{"compound": "ilmenite-type ZnSiO3", "space_group": "R-3", "system": "Pt substituting for Zn, 25% Pt", "method": "DFT-PBEsol", "net spin magnetisation per cell [μB]": 2, "largest on-site spin moment [μB]": 1.191}
{"compound": "Cd8S5SeTe2", "space_group": "Pmm2, orthorhombic", "system": "As_Te center, site fraction 1/4", "method": "DFT (LDA)", "remark": "doubtful", "net spin magnetisation per cell [μB]": 0.336, "largest on-site spin moment [μB]": 0.175}
{"compound": "Ag3NbS2Se2", "space_group": "Cmm2, orthorhombic", "system": "Mo_Nb center, site fraction 1/4", "method": "DFT-PBEsol", "net spin magnetisation per cell [μB]": 0.999, "largest on-site spin moment [μB]": 0.712}
{"compound": "Na2ZrF6", "space_group": "P-31m", "system": "neutral Zr-on-Na antisite, 27-atom cell", "method": "DFT-PBEsol", "net spin magnetisation per cell [μB]": 3, "largest on-site spin moment [μB]": 0.899}